First-principles data

Q: What does ωB97M-V/SMD//B3LYP-D4 give for acid hydrolysis of the Si–O bond in the SiO2 cluster model Si(OH)2F-OSiH3 by aqueous H3O⁺ (microsolvated by 6 extra waters, 1 mol/L etchant, associative route) (remark: this method missed its lab check; probably too high, as the hydronium must stay beside the bond)?
A: The Gibbs energy of the product complex relative to the separated reactants (25 °C) is 37.3 kJ/mol.

Q: What does r2SCAN-D4/SMD//B3LYP-D4 give for Ge–O bond cleavage in Ge(OH)2F-OGe(OH)3 (a cluster model of GeO2) by HCl in aqueous solution (associative mechanism, 3 additional explicit waters, preformed etchant complex at 1 mol/L) (remark: this method missed its lab check)?
A: The Gibbs energy of the product complex relative to the separated reactants (25 °C) is 1.2 kJ/mol.

Task: estimate the ωB97M-V/SMD//B3LYP-D4 result for Y–O bond cleavage in YCl2(H2O)-OY(OH)2(H2O) (a cluster model of Y2O3) by HF in aqueous solution (1 M etchant, 3 more waters treated explicitly, bond from the metal to the incoming group forms first) (remark: this method missed its lab check; includes the metal's uptake of water; the metal may hold too few waters; forms with a further bridge, which can be much lower, were left out).
Answer: Gibbs energy of the product complex relative to the separated reactants (25 °C) -94.3 kJ/mol

Task: estimate the ωB97M-V/C-PCM//B3LYP-D4 result for SnO2 etching by aqueous HF2⁻ plus NH4⁺ (cluster Sn(OH)3-OSn(OH)3, Sn-O bond broken) (extra explicit H2O: 3, etchant: 1 mol/L, preassociated, pathway: metal binds incoming ligand first) (remark: this method missed its lab check; includes the metal's uptake of water; the metal may hold too few waters; forms with a further bridge, which can be much lower, were left out).
Answer: Gibbs energy of the product complex relative to the separated reactants (25 °C) -111.4 kJ/mol

Task: estimate the ωB97M-V/SMD//B3LYP-D4 result for Si–Si bond rupture in aqueous medium with OH⁻ as the etching species (silicon represented by the cluster SiH2(OH)–SiH2F) (microsolvated by 3 extra waters, 1 mol/L etchant, associative route) (remark: this method missed its lab check).
Answer: Gibbs energy of the product complex relative to the separated reactants (25 °C) -107.9 kJ/mol

Q: What does ωB97M-V/SMD//B3LYP-D4 give for the aqueous cleavage of the Ge-Si bond of GeH(OH)2-SiH3 (a cluster model of SiGe) by OH⁻ (3 further explicit waters, etchant at 1 mol/L, associative path) (remark: this method missed its lab check)?
A: The Gibbs energy of the product complex relative to the separated reactants (25 °C) is -23.9 kJ/mol.

Q: What does PBE0-D3(BJ)/SMD//B3LYP-D4 give for Si–Si bond rupture in aqueous medium with OH⁻ as the etching species (silicon represented by the cluster Si(OH)3–SiH3) (microsolvated by 3 extra waters, 1 mol/L etchant, associative route) (remark: this method missed its lab check)?
A: The Gibbs energy of the product complex relative to the separated reactants (25 °C) is -102.6 kJ/mol.

Task: estimate the r2SCAN-D4/SMD//B3LYP-D4 result for hydrolytic Si–O bond scission by water alone in aqueous Si(OH)3-OGa(OH)2(H2O) (a molecular model of gallium silicate) (associative reaction in pure water with 3 more waters included explicitly) (remark: this method missed its lab check; includes the metal's uptake of water; the metal may hold too few waters; forms with a further bridge, which can be much lower, were left out).
Answer: Gibbs energy of the product complex relative to the separated reactants (25 °C) -8.4 kJ/mol

Task: estimate the ωB97M-V/C-PCM//B3LYP-D4 result for the Si-N cleavage reaction in the SiN_x wet etch by aqueous HF (model cluster Si(NH2)2F-NHSiH3) (1 further explicit water, etchant at 1 mol/L, associative path) (remark: this method missed its lab check).
Answer: Gibbs energy of the product complex relative to the separated reactants (25 °C) -79.1 kJ/mol

Q: What does ωB97M-V/C-PCM//B3LYP-D4 give for the aqueous-phase scission of the Si-C linkage by HF2⁻ in the SiF3-CH3 cluster representing an organosilicate low-κ dielectric (microsolvated by 4 extra waters, 1 mol/L etchant, associative route) (remark: this method missed its lab check)?
A: The Gibbs energy of the product complex relative to the separated reactants (25 °C) is -129.2 kJ/mol.

Task: estimate the PBE0-D3(BJ)/SMD//B3LYP-D4 result for the aqueous cleavage of the In-O bond of In(OH)2(H2O)-OIn(OH)2(H2O) (a cluster model of In2O3) by H2PO4⁻ (3 further explicit waters, etchant at 1 mol/L, a path on which the metal first binds the new group) (remark: this method missed its lab check; includes the metal's uptake of water; the metal may hold too few waters; forms with a further bridge, which can be much lower, were left out).
Answer: Gibbs energy of the product complex relative to the separated reactants (25 °C) -51.4 kJ/mol

Q: What does r2SCAN-D4/SMD//B3LYP-D4 give for the rupture of the Hf–O linkage of Hf(OH)3–OSi(OH)3 (a molecular model of hafnium silicate) on reaction with HF in water (1 M etchant, 3 more waters treated explicitly, bond from the metal to the incoming group forms first) (remark: this method missed its lab check; includes the metal's uptake of water; the metal may hold too few waters; forms with a further bridge, which can be much lower, were left out)?
A: The Gibbs energy of the product complex relative to the separated reactants (25 °C) is -68.5 kJ/mol.

Task: estimate the r2SCAN-D4/SMD//B3LYP-D4 result for the reaction in water of the H2F3⁻ anion with the silicon nitride model compound Si(NH2)3-NHSiH3 to break the Si–N bond (microsolvated by 3 extra waters, 1 mol/L etchant, associative route) (remark: this method missed its lab check).
Answer: Gibbs energy of the product complex relative to the separated reactants (25 °C) -80.3 kJ/mol

Q: What does DLPNO-CCSD(T)/CBS//B3LYP-D4 plus ωB97M-V/SMD solvation give for Si–Si bond rupture in aqueous medium with NH2O⁻ as the etching species (silicon represented by the cluster Si(SiH3)(OH)2–SiH3) (microsolvated by 3 extra waters, 1 mol/L etchant, associative route) (remark: this method missed its lab check)?
A: The Gibbs energy of the product complex relative to the separated reactants (25 °C) is -117.0 kJ/mol.

Q: What does ωB97M-V/C-PCM//B3LYP-D4 give for the aqueous cleavage of the Si-O bond of SiF3-OSiH3 (a cluster model of SiO2) by H3PO4 (3 further explicit waters, etchant at 1 mol/L, associative path) (remark: this method missed its lab check)?
A: The Gibbs energy of the product complex relative to the separated reactants (25 °C) is 38.4 kJ/mol.

Task: estimate the PBE0-D3(BJ)/SMD//B3LYP-D4 result for Al–Sb oxidation by H2O2(aq) in AlSb modeled as the Al(OH)2(H2O)-SbH2 cluster (1 M etchant, +3 explicit H2O, multi-step oxidation) (remark: this method missed its lab check; includes the metal's uptake of water; the metal may hold too few waters).
Answer: Gibbs energy of the product complex relative to the separated reactants (25 °C) -422.5 kJ/mol